First-principles data

r2SCAN+D3(BJ) run on InTeH in P1, Zr substituting for In (site 2 of 2), 1 in 8 finished: mean dopant–neighbour distance over the 4 closest atoms = 2.548 Å, ΔV/V (per-atom volumes) = -2.639 %
DFT-r2SCAN run on γ-TeO2, beryllium at the tellurium position (Be_Te), 1-in-8 replacement finished: mean dopant–neighbour distance over the 4 closest atoms = 1.639 Å
DFT-r2SCAN run on antifluorite Li2O, cadmium at the lithium position (Cd_Li), 3.85% Cd substitution (remark: doubtful: the cells may differ in a second way, such as a distortion that only some of them made, so their differences needn't come from the stated change) finished: mean dopant–neighbour distance over the 4 closest atoms = 2.324 Å
DFT-HSE06 run on SrTiSi2O7 in Cmcm, tin at the silicon position (Sn_Si), 1-in-8 replacement (remark: doubtful: a label or description may not fit the structure that was computed) finished: mean dopant–neighbour distance over the 4 closest atoms = 1.951 Å
DFT-r2SCAN run on zircon-type ScVO4 in I41/amd, lanthanum at the vanadium position (La_V), 25% La substitution finished: mean dopant–neighbour distance over the 4 closest atoms = 2.371 Å, ΔV/V (per-atom volumes) = 11.39 %
DFT-r2SCAN run on zinc tin antimonide ZnSnSb2 in I-42d, bismuth at the antimony position (Bi_Sb), 1-in-16 replacement finished: mean dopant–neighbour distance over the 4 closest atoms = 2.817 Å, ΔV/V (per-atom volumes) = 0.724 %
DFT-r2SCAN run on lithium rhenium nitride Li5ReN4 in Pmmn, technetium at the rhenium position (Tc_Re), 1-in-4 replacement (remark: doubtful: two programs disagree under PBEsol) finished: mean dopant–neighbour distance over the 4 closest atoms = 1.803 Å
DFT-PBEsol run on francium gold arsenide FrAu2As in P21/m, tin at the arsenic position (Sn_As), 1-in-8 replacement finished: mean dopant–neighbour distance over the 4 closest atoms = 2.637 Å, ΔV/V (per-atom volumes) = 0.129 %
DFT-HSE06 run on calcium aluminum oxide CaAl2O4 in P21/m, germanium at the oxygen position (Ge_O) (site 2 of 4), 1-in-32 replacement (remark: doubtful: a label or description may not fit the structure that was computed) finished: mean dopant–neighbour distance over the 4 closest atoms = 2.336 Å
DFT-r2SCAN run on scandium indium oxide ScInO3 in R3, phosphorus at the oxygen position (P_O) (site 2 of 2), 1-in-24 replacement (remark: doubtful: the result may have an error that comes from the set-up or the analysis) finished: mean dopant–neighbour distance over the 4 closest atoms = 2.551 Å
DFT-r2SCAN run on 2H delafossite AgAlO2, phosphorus at the oxygen position (P_O), 1-in-16 replacement finished: mean dopant–neighbour distance over the 4 closest atoms = 2.487 Å, ΔV/V (per-atom volumes) = 6.142 %
DFT-HSE06 run on InAl3P2As2 in Cm, oxygen at the phosphorus position (O_P) (next to 3 Al and 1 In), 1-in-8 replacement (remark: doubtful: a label or description may not fit the structure that was computed) finished: mean dopant–neighbour distance over the 4 closest atoms = 2.230 Å